Calculated properties

| formula | system | theory | remark | result |
|---|---|---|---|---|
| gaseous AlH3 | name: aluminium trihydride | ωB97M-V//ωB97X-D3(BJ) | - | Al 3p AO contribution to the excess-electron MO (optimized anion) 82 %; Al 3s AO contribution to the excess-electron MO (optimized anion) 9 %; H 1s AO contribution to the excess-electron MO (optimized anion) 5 %; root-mean-square (RMS) radius of the orbital occupied by the extra electron in the geometry-optimized anion 2.3 Å |
| gaseous AlMe2Et | name: ethyldimethylaluminium | ωB97M-V//ωB97X-D3(BJ) | the ion is at best metastable | Al 3p AO contribution to the excess-electron MO (optimized anion) 58 %; Al 3s AO contribution to the excess-electron MO (optimized anion) 13 %; H 1s AO contribution to the excess-electron MO (optimized anion) 7 %; C 2p AO contribution to the excess-electron MO (optimized anion) 5 %; excess-electron orbital weight outside the occupied free-atom shells (relaxed anion) 13 %; root-mean-square (RMS) radius of the orbital occupied by the extra electron in the geometry-optimized anion 2.6 Å |
| gaseous Al(OiPr)3 | name: triisopropoxoaluminium | ωB97M-V//ωB97X-D3(BJ) | - | Al 3p AO contribution to the excess-electron MO (optimized anion) 43 %; Al 3s AO contribution to the excess-electron MO (optimized anion) 29 %; O 2p AO contribution to the excess-electron MO (optimized anion) 12 %; excess-electron orbital weight outside the occupied free-atom shells (relaxed anion) 7 %; root-mean-square (RMS) radius of the orbital occupied by the extra electron in the geometry-optimized anion 2.1 Å |
| gaseous AlEt3 | name: triethylaluminium | ωB97M-V//ωB97X-D3(BJ) | the ion is at best metastable | Al 3p AO contribution to the excess-electron MO (optimized anion) 54 %; Al 3s AO contribution to the excess-electron MO (optimized anion) 13 %; H 1s AO contribution to the excess-electron MO (optimized anion) 8 %; C 2p AO contribution to the excess-electron MO (optimized anion) 6 %; excess-electron orbital weight outside the occupied free-atom shells (relaxed anion) 15 %; root-mean-square (RMS) radius of the orbital occupied by the extra electron in the geometry-optimized anion 2.5 Å |
| gaseous AlMe2(AsH3) | name: (arsine)dimethylaluminium | ωB97M-V//ωB97X-D3(BJ) | - | Al 3p AO contribution to the excess-electron MO (optimized anion) 39 %; Al 3s AO contribution to the excess-electron MO (optimized anion) 27 %; H 1s AO contribution to the excess-electron MO (optimized anion) 11 %; C 2p AO contribution to the excess-electron MO (optimized anion) 7 %; excess-electron orbital weight outside the occupied free-atom shells (relaxed anion) 8 %; root-mean-square (RMS) radius of the orbital occupied by the extra electron in the geometry-optimized anion 2.5 Å |